Simulation summary

## Sn₃Pb₄S₆Se (Cm), +2% [010] uniaxial strain
r2SCAN results
average volume per atom: 26.7 A^3/atom

## lanthanum aluminum selenide LaAlSe₂ (Cm), at the lattice parameters of LaGaSe₂
HSE06 results
calculated band gap: 0.71 eV